Computed values

| compound | space group | system | functional | remark | result | measured |
|---|---|---|---|---|---|---|
| (1 1 0)-oriented B2 FeAl surface | - | 8.1 Å film | PBE | - | density of states within about 0.2 eV of the Fermi level 0.928 states/eV per atom; spin polarisation near the Fermi level -57.00 %; largest spin moment on one atom 2.060 μB | - |
| NbZrO$_4$ | P$\bar{4}$m2 | neutral vacancy on the oxygen sublattice (VO) (4-fold site), under -2.4% of biaxial strain in the (001) plane, 24-atom cell, from the pure elements | MACE-MPA-0 (machine-learned potential) | - | formation energy 4.30 eV | - |
| (1 1 0)-oriented zinc blende CdS surface | - | 10.3 Å film | HSE06@PBE | - | ionization energy 6.60 eV | CdS (phase not stated): ionisation energy = 6.7 eV (single crystal, (110) face, 1x1 surface) |
| (11$\bar{2}$0)-oriented layered hexagonal AlN surface | - | 8.3 Å film | PET-MAD-S 1.6 (machine-learned potential) | - | surface energy 2.27 J/m2 | - |
| InGaBAl3N6 | Cm | - | LDA | doubtful: the cells may differ in a second way, such as a distortion that only some of them made, so their differences needn't come from the stated change | hole mass (harmonic mean over directions) 0.761 m_e | - |
| (1 0 0)-oriented CaMnSi surface | P4/nmm | 3.9 Å film | PBE | - | density of states within about 0.2 eV of the Fermi level 0.850 states/eV per atom; spin polarisation near the Fermi level -12.68 %; largest spin moment on one atom 3.019 μB | - |
| Ti$_2$SnSiO$_8$ | I$\bar{4}$m2 | - | PBE+U+D3(BJ)-ATM | - | mean electron effective mass 1.26 m_e | - |
| (0 0 1)-oriented B1 RbCl surface | - | 16.3 Å film | vdW-DF-cx | - | calculated smallest direct gap 5.252 eV | bulk RbCl (rocksalt, Fm-3m): band gap = 8.2 eV (80 K, direct, Γ15(3/2)-Γ1 interband threshold, optical absorption) |
| wurtzite InN | P63mc | neutral N vacancy, 36-atom cell, In-rich | r²SCAN | - | formation energy 1.63 eV | - |
| (11$\bar{2}$0)-oriented CaZn$_2$Sb$_2$ surface | P$\bar{3}$m1 | 8.8 Å film | LDA (VWN) | doubtful: it includes the strain energy of another functional's geometry | surface energy 0.62 J/m2 | - |
| Ta3MoCo2 | Fmm2 | - | PBEsol | - | volume 14.7 Å³/atom | - |
| beta-MoSi$_2$ | P6$_2$22 | neutral vacancy on the silicon sublattice (VSi), 27-atom cell, Mo-rich | r²SCAN | - | formation energy 1.07 eV | - |